Computed values

r2SCAN+rVV10 predicts that one HCl molecule on freestanding N-doped porous graphene (pore of one missing six-atom ring, 6 substitutional N atoms at the rim) (remark: r2SCAN+rVV10 missed its lab check on the few such cases measured) has a saddle-point energy for passage through the sheet, referenced to the gas phase of 0.64 eV, a physisorption energy (negative if bound) of -0.510 eV and an activation barrier E_a for the physisorbed species to penetrate the sheet of 1.15 eV.

HSE06-D3(BJ) on r2SCAN+rVV10 geometries predicts that one HF molecule on free-standing monolayer h-BN with a four-atom hole (one N and its three neighbours) whose 6 rim atoms are replaced by O (remark: r2SCAN+rVV10 missed its lab check on the few such cases measured; partly strain, at r2SCAN+rVV10's lattice constant) has a saddle-point energy for passage through the sheet, referenced to the gas phase of 0.192 eV and an activation barrier E_a for the physisorbed species to penetrate the sheet of 0.59 eV.